HSE06 hybrid DFT gives a neutral silicon-site vacancy (v$_\text{Si}$) (next to 4 Si, 2 Ta, 1 Ti and 1 V) in titanium tantalum vanadium silicide (TiTa$_2$VSi$_8$) (space group C2) (36-atom cell, chemical potentials of the pure elements) (remark: doubtful: it includes the strain energy of another functional's geometry) a formation enthalpy of 0.14 eV.
r2SCAN+SOC predicts that HfZrAuAg (space group P4mm) has a volume per atom of 19.5 Å3/atom.
GGA-PBEsol predicts that gallium incorporated on the mercury sublattice (Ga$_\text{Hg}$) (site 1 of 3) in magnesium mercury zinc telluride (MgHg$_3$Zn$_2$Te$_6$) (space group P3m1) (1 out of 9) (remark: doubtful) has a ΔE$_{sub}$ of 0.17 eV.
optPBE-vdW gives silver incorporated on the iridium sublattice (Ag$_\text{Ir}$) in Ca$_2$Ir$_2$GaAl intermetallic (space group C2/c) (1 out of 8) (remark: doubtful: it includes the strain energy of another functional's geometry) a ΔE$_{sub}$ of 1.08 eV.